Q: What does r2SCAN+U+rVV10 shifted to the HSE06 gap give for monoclinic CrF4In (C2/m, monoclinic)?
A: The theoretical optical absorption onset relative to Eg is 0.41 eV, the energy at which direct absorption first reaches 10 per micrometre is 3.52 eV, the direct absorption coefficient at 589 nm is 0.00 per μm and the ideal solar cell efficiency for a 0.5 μm thick absorber with direct absorption only is 11.6 %.

Q: What does DFT (r2SCAN) give for tetragonal GaMg6Pt (I4/mmm, tetragonal)?
A: The Bader partial charge averaged over Mg sites is 0.89 e, the Bader partial charge averaged over Pt sites is -3.60 e and the Bader partial charge averaged over Ga sites is -1.75 e.

Q: What does r2SCAN+SOC give for Cs2NiAs2 (Cmcm)?
A: The spin splitting of the valence band is 0.00 meV, the linear-in-k valence-band spin-splitting parameter is 0.00 eV Å, the conduction-band spin splitting is 0.00 meV and the conduction-band spin-splitting coefficient α is 0.00 eV Å.

Task: estimate the DFT (r2SCAN) result for Cr23C6-type B6Fe23.
Answer: Bader partial charge averaged over Fe sites 0.24 e and Bader partial charge averaged over B sites -0.92 e

Task: estimate the r2SCAN+rVV10 result for Ba6Au2Al (Fmmm).
Answer: Ba 5p PDOS per atom integrated over occupied states 6.0, mean energy of the filled barium 5p states measured from the Fermi level -14.34 eV, Au 5d PDOS per atom integrated over occupied states 9.8, mean energy of the filled gold 5d states measured from the Fermi level -4.49 eV, Al 3p PDOS per atom integrated over occupied states 3.3 and mean energy of the filled aluminum 3p states measured from the Fermi level -0.83 eV

Task: estimate the r2SCAN+U result for orthorhombic Al2MnO8W (Cmmm, orthorhombic).
Answer: Bader partial charge averaged over Mn sites 2.05 e, Bader partial charge averaged over Al sites 2.60 e, Bader partial charge averaged over W sites 3.27 e and Bader partial charge averaged over O sites -1.32 e

Task: estimate the DFT (r2SCAN) result for ZrNbW (Imma).
Answer: ε1 at 633 nm 5.0 and imaginary permittivity ε″ at 633 nm 34

Task: estimate the r2SCAN+rVV10 result for monoclinic NaSCN·2H2O (C2/c, monoclinic).
Answer: mh at 14° to [001] 2.0 m_0 and mh at 14° to the (100) plane normal 6.6 m_0

Q: What does DFT (r2SCAN) give for triclinic F17Sr4Y3 (P1, triclinic)?
A: The electron effective mass m* is 1.10 m_0.

Task: estimate the hybrid DFT (HSE06) result for trigonal AgF6IrNa (P-31c, trigonal).
Answer: theoretical lowest direct bandgap 1.75 eV

Q: What does DFT (r2SCAN) give for monoclinic FeGaY (C2/m, monoclinic)?
A: The mean atoms-in-molecules (AIM) basin volume for Y is 17.0 Å³, the mean atoms-in-molecules (AIM) basin volume for Fe is 18.1 Å³ and the mean atoms-in-molecules (AIM) basin volume for Ga is 23.1 Å³.

Q: What does r2SCAN+rVV10 give for monoclinic AsKSe2 (Cc, monoclinic)?
A: The As–Se nearest-neighbor distance is 2.30 Å and the K–Se nearest-neighbor distance is 3.18 Å.